Calculated properties

GaAlAsSb (space group P3m1), -1% biaxial strain in the (0001) plane
functional: HSE06@PBE
computed band gap Eg: 0.97 eV